First-principles data

| compound | space group | theory | crystallographic density D_x [g/cm^3] | energy relative to competing phases [meV atom⁻¹] | E_coh per atom [eV/atom] | N(E_F) [per eV per atom] |
|---|---|---|---|---|---|---|
| NiAlSi | F4̄3m | r2SCAN | 4.60 | -9 | 4.83 | 0.33 |
| Fe₃Pt₂ | I4/mmm | r2SCAN | 13.58 | 26 | 5.33 | 0.55 |